First-principles data

Compound & Space group & Case & Functional & Lattice constant a [Å] & Lattice constant b [Å] & Lattice constant c [Å] & Mean distance from the doped site to its 6 nearest neighbours [Å] & Change in volume per atom [%] \\
\hline
Pb5S2Se2Te & Cm, monoclinic & In(Pb) (next to 3 S and 3 Se), 1/15 substitution & r2SCAN meta-GGA & 7.532 & 4.349 & 17.87 & 2.927 & -1.073 \\